LAK with a full core hole on r2SCAN geometries gives an O atom (neighbours In at 2.08 Å (which has 4 O), In at 2.20 Å (5 O), In at 2.22 Å (5 O), In at 2.23 Å (5 O); 2.3 Å from the defect) at an O vacancy (charge 0; the missing O was bonded to 3 In; nearest metals In at 1.7 Å, In at 1.9 Å, In at 2.3 Å, In at 3.1 Å and Ga at 3.3 Å) in a-InGaZnO (In:Ga:Zn = 2:1:1) (1 eV broadening, energy scale calibrated to ZnO's measured peak) (remark: such values missed their lab check; a learned potential made the glass) an oxygen K-edge photoabsorption onset (defined by σ reaching 0.25 Mb) of 531.12 eV, a centroid energy of the O K-edge absorption spectrum between 528 and 548 eV of 538.23 eV, a position of the 1st of 3 absorption peaks at the O K edge of 533.5 eV, a position of the 2nd of 3 oxygen K-edge absorption peaks of 537.9 eV and a photon energy at the 3rd of 3 O K-edge absorption maxima of 545.1 eV.
LAK with a full core hole on r2SCAN geometries gives the O atom (of those within 4 Å) whose 1s level changes most at an O vacancy (charge 0) in amorphous InGaZnO4 quenched at 270 K/ps (remark: such values missed their lab check; a learned potential made the glass; some sites may ionize in a larger cell; some sites aren't minima in HSE06; some sites include a lasting rearrangement of the glass) a mean E_onset at the O K edge (3 sites bonded to 2 In + 2 Zn, threshold 0.25 Mb, broadening 1 eV, calibrated to expt. ZnO peak) of 531.36 eV, an O K-edge XAS onset energy averaged over the 4 sites coordinated by 3 In (at a cross section of 0.25 Mb, broadened by 1 eV, aligned to the experimental ZnO peak) of 530.88 eV, an O K-edge XAS onset energy averaged over the 3 sites coordinated by 1 In, 1 Ga and 1 Zn (at a cross section of 0.25 Mb, broadened by 1 eV, aligned to the experimental ZnO peak) of 531.19 eV, a mean O K-edge centroid energy for 32 sites (528–548 eV window, 1 eV broadening, calibrated against the experimental ZnO peak) of 538.44 eV, a lowest of 32 site-resolved oxygen K-edge absorption centroids (taken from 528 to 548 eV, spectra broadened by 1 eV and calibrated to the experimental ZnO peak) of 537.86 eV and a max E_centroid across 32 sites for O K-edge XAS (528–548 eV, 1 eV broadening, calibrated on the measured ZnO peak) of 538.93 eV.
r2SCAN with a full core hole gives the O atom (of those within 4 Å) whose 1s level changes most at an O vacancy (charge 0) in amorphous In-Zn oxide (In:Zn = 1:1) (remark: such values missed their lab check; a learned potential made the glass; some sites may ionize in a larger cell; some sites aren't minima in HSE06; some sites include a lasting rearrangement of the glass) a mean E_onset at the O K edge (7 sites bonded to 1 In + 3 Zn, threshold 0.25 Mb, broadening 1 eV, calibrated to expt. ZnO peak) of 531.82 eV, a mean O K-edge centroid energy for 25 sites (528–548 eV window, 1 eV broadening, calibrated against the experimental ZnO peak) of 538.38 eV, a lowest of 25 site-resolved oxygen K-edge absorption centroids (taken from 528 to 548 eV, spectra broadened by 1 eV and calibrated to the experimental ZnO peak) of 537.92 eV, a max E_centroid across 25 sites for O K-edge XAS (528–548 eV, 1 eV broadening, calibrated on the measured ZnO peak) of 538.79 eV, an O K-edge NEXAFS centroid variability between sites (1 SD, n = 25) of 0.23 eV and a normalized first moment of the O K-edge XAS (528 to 548 eV, 1 eV broadening, aligned to the measured ZnO peak), averaged across the 10 sites with bonds to 2 In and 2 Zn of 538.30 eV.
r2SCAN with a full core hole gives an O atom (neighbours Ga at 1.85 Å (which has 4 O), Zn at 1.97 Å (3 O), Zn at 2.06 Å (3 O), Zn at 2.09 Å (5 O); 2.75 Å from the defect) at an O vacancy (charge 0; the missing O was bonded to 1 Ga and 2 Zn; nearest metals Ga at 1.5 Å, Zn at 1.6 Å, Zn at 2.0 Å, Ga at 3.1 Å and Zn at 3.6 Å) in gallium zinc oxide (amorphous, 1 Ga per 2 Zn) (1 eV broadening, energy scale calibrated to ZnO's measured peak) (remark: such values missed their lab check; a learned potential made the glass) an oxygen K-edge photoabsorption onset (defined by σ reaching 0.25 Mb) of 531.95 eV, a centroid energy of the O K-edge absorption spectrum between 528 and 548 eV of 538.70 eV, a position of the 1st of 2 absorption peaks at the O K edge of 536.6 eV and a position of the 2nd of 2 oxygen K-edge absorption peaks of 542.0 eV.
r2SCAN with a full core hole gives an O atom (of a hydroxyl; neighbours Zn at 1.92 Å (which has 4 O), Zn at 2.03 Å (5 O), Zn at 2.15 Å (4 O); H at 0.973 Å; 0.97 Å from the defect) at interstitial H (charge +1; as a hydroxyl; nearest metals Zn at 2.4 Å, Zn at 2.5 Å, Zn at 2.7 Å, Zn at 2.8 Å and Ga at 3.1 Å) in amorphous In-Ga-Zn oxide (In:Ga:Zn = 3:1:2) (1 eV broadening, energy scale calibrated to ZnO's measured peak) (remark: such values missed their lab check; a learned potential made the glass) an oxygen K-edge photoabsorption onset (defined by σ reaching 0.25 Mb) of 534.25 eV, a centroid energy of the O K-edge absorption spectrum between 528 and 548 eV of 539.38 eV, a position of the 1st of 2 absorption peaks at the O K edge of 537.0 eV and a position of the 2nd of 2 oxygen K-edge absorption peaks of 541.0 eV.
LAK with a full core hole on r2SCAN geometries gives an O atom (neighbours Zn at 1.95 Å (which has 4 O), Zn at 1.95 Å (4 O), Zn at 1.98 Å (4 O), Zn at 2.06 Å (5 O)) in amorphous Ga-Zn oxide (Ga:Zn = 1:5) (defect-free, quenched sample 2, 1 eV broadening, energy scale calibrated to ZnO's measured peak) (remark: such values missed their lab check; a learned potential made the glass) an oxygen K-edge photoabsorption onset (defined by σ reaching 0.25 Mb) of 531.93 eV, a centroid energy of the O K-edge absorption spectrum between 528 and 548 eV of 538.51 eV, a position of the 1st of 4 absorption peaks at the O K edge of 534.6 eV, a position of the 2nd of 4 oxygen K-edge absorption peaks of 537.2 eV, a photon energy at the 3rd of 4 O K-edge absorption maxima of 542.0 eV and an O K-edge NEXAFS peak position (4th of 4) of 547.0 eV.
r2SCAN with half a core hole gives an O atom (neighbours Ga at 1.86 Å (which has 4 O), Zn at 1.99 Å (4 O), In at 2.04 Å (4 O)) in a-InGaZnO (In:Ga:Zn = 3:2:1) (defect-free, quenched sample 5, 1 eV broadening, energy scale calibrated to ZnO's measured peak) (remark: such values missed their lab check; a learned potential made the glass) an oxygen K-edge photoabsorption onset (defined by σ reaching 0.25 Mb) of 531.20 eV, a centroid energy of the O K-edge absorption spectrum between 528 and 548 eV of 538.97 eV, a position of the 1st of 4 absorption peaks at the O K edge of 534.7 eV, a position of the 2nd of 4 oxygen K-edge absorption peaks of 537.7 eV, a photon energy at the 3rd of 4 O K-edge absorption maxima of 544.0 eV and an O K-edge NEXAFS peak position (4th of 4) of 546.6 eV.
r2SCAN with half a core hole gives an O atom (neighbours Ga at 1.83 Å (which has 4 O), Ga at 1.88 Å (4 O), Zn at 2.02 Å (4 O)) in a-InGaZnO (In:Ga:Zn = 1:3:2) (defect-free, quenched sample 5, 1 eV broadening, energy scale calibrated to ZnO's measured peak) (remark: such values missed their lab check; a learned potential made the glass) an oxygen K-edge photoabsorption onset (defined by σ reaching 0.25 Mb) of 532.70 eV, a centroid energy of the O K-edge absorption spectrum between 528 and 548 eV of 539.15 eV, a position of the 1st of 2 absorption peaks at the O K edge of 537.7 eV and a position of the 2nd of 2 oxygen K-edge absorption peaks of 543.4 eV.